Calculated properties

## triclinic NaBaAlWO6 (P1)
r²SCAN results
net magnetic moment: 0.00 μB per atom

## hexagonal titanium manganese silicide Ti3Mn2Si3 (P63/mcm), (10-11) facet
r²SCAN results
work function: 3.70 eV

## monoclinic SnVO3F (P21/c)
r2SCAN+rVV10 results
largest atomic moment: 1.46 μB
magnetisation: 0.00 T
lead of parallel spins over the best other order: -1 meV per magnetic atom

## V2SiSe5 (P-1)
r2SCAN+rVV10 results
theoretical least direct gap: 0.10 eV

## monoclinic scandium titanium oxide Sc2TiO5 (Cm)
r²SCAN results
bulk modulus: 143 GPa

## tetragonal NaBa2B17C (P4mm)
r²SCAN results
density: 3.68 g/cm³
cohesive energy: 6.00 eV/atom
states at Fermi level: 0.02 per eV per atom

## SrScO (P2/m)
r²SCAN results
largest atomic moment: 0.12 μB
magnetisation: 0.00 T
size of the spin polarisation at Fermi level: 0.00 %
lead of parallel spins over the best other order: -36 meV per magnetic atom

## tetragonal Sc(AsF6)F2 (P42/m)
r2SCAN+rVV10 results
theoretical band gap: 6.31 eV

## γ-Ge3N4 (Fd-3m)
r²SCAN results
shear modulus: 182 GPa
Young's modulus: 438 GPa
lab value: shear modulus = 141 GPa (γ, spinel, nanoindentation)

## orthorhombic indium ruthenium oxide InRuO4 (Pbcn)
r²SCAN results
largest atomic moment: 1.41 μB
magnetisation: 0.00 T
lead of parallel spins over the best other order: -127 meV per magnetic atom

## trigonal scandium indium selenide ScIn3Se6 (P3m1)
r2SCAN+rVV10 results
theoretical least direct gap: 1.11 eV

## Be4P2S (P42/nmc)
diffusion Monte Carlo on cohesion (with LDA's fixed nodes, against r2SCAN+rVV10) results
correction by diffusion Monte Carlo to the cohesive energy: -0.37 eV per atom

## Mn4Si3 (R-3)
r²SCAN results
volume: 12.5 Å³ per atom

## orthorhombic titanium osmium oxide Ti2OsO6 (Pmn21)
r2SCAN+U results
formation energy: -2.55 eV per atom

## CrTi2Te2 (I4/mmm)
r²SCAN results
density: 5.97 g/cm³
energy above competing phases: 236 meV/atom
cohesive energy: 3.90 eV/atom
states at Fermi level: 0.64 per eV per atom

## rhombohedral Ni-Pd-Cu compound Ni3Pd2Cu3 (R-3m)
r²SCAN results
largest atomic moment: 0.74 μB
magnetisation: 0.28 T
size of the spin polarisation at Fermi level: 60 %
lead of parallel spins over the best other order: 13 meV per magnetic atom

## tetragonal manganese cobalt silicide MnCoSi4 (P4/mmm), double counting: fixed, bands: pbesol, kelvin: 600
PBEsol+DMFT at 600 K with a fixed double counting, paramagnetic results
paramagnet's gap by DMFT: 0.0 eV
mass enhancement by DMFT: 1.35
electronic heat capacity coefficient γ by DMFT, per formula unit: 7.2 mJ/(mol K²)
lasting local moment by DMFT: 0.28 μB
largest instantaneous local moment along one axis by DMFT: 1.76 μB

## CrTiMoO6 (Cmmm)
r2SCAN+U results
net magnetic moment: 0.44 μB per atom

## orthorhombic Cu2AsF (Cmcm)
r2SCAN+rVV10 results
formation energy: -0.48 eV per atom

## Mn6N (C2/m)
PBEsol+DMFT at 600 K with a fixed double counting, paramagnetic results
paramagnet's gap by DMFT: 0.0 eV
largest instantaneous local moment along one axis by DMFT: 3.65 μB
paramagnet's largest lasting local moment along one axis by DMFT: 3.46 μB

## monoclinic Ta-Ru compound Ta3Ru5 (C2/m), non-spin-polarized
r²SCAN results
volume: 15.2 Å³ per atom

## monoclinic CaGe2Bi2 (P21/m)
r²SCAN results
formation energy: -0.33 eV per atom

## tetragonal scandium gallium arsenide ScGa5As (P4/nmm)
r²SCAN results
density: 5.84 g/cm³
energy above competing phases: 164 meV/atom
cohesive energy: 3.30 eV/atom
states at Fermi level: 0.39 per eV per atom

## Co8Si (I4/mmm), (211) surface
r²SCAN results
work function: 4.43 eV